Calculated properties

the gas-phase dissociation 2-C5F8⁺ → CF3CCCF2⁺ + CF3, parent molecule: octafluoro-2-pentyne by ωB97M-V//ωB97X-D3(BJ) (remark: not checked against measurements) -> dissociation energy at 0 K 0.52 eV